| crystal | system | theory | remark | transition level above valence band of orthorhombic Hf0.5Zr0.5O2 (+1/-1) [eV] | transition level below conduction band of orthorhombic Hf0.5Zr0.5O2 (+1/-1) [eV] | transition level above valence band of amorphous Al2O3 (+1/-1) [eV] | transition level below conduction band of amorphous Al2O3 (+1/-1) [eV] |
|---|---|---|---|---|---|---|---|
| H interstitial defect in the vicinity of the orthorhombic Hf0.5Zr0.5O2(100)/a-Al2O3 interface | 1.4 Å into the orthorhombic Hf0.5Zr0.5O2 from interface 1, bonded to 1 O + 1 Zr at charge +1, bonded to 2 Hf + 1 Zr at charge -2 | HSE06 | one site in one model; this method missed its lab check | 4.04 | 1.52 | 3.74 | 1.70 |